Calculated properties

Crystal & Symmetry & Functional & Magnetization M [μB per atom] \\
\hline
γ-Ca$_{3}$(PO$_{4}$)$_{2}$ & - & r²SCAN & 0.0 \\
Mg$_{4}$PdO$_{6}$ & C2/m, no. 12 & r²SCAN & 0.0 \\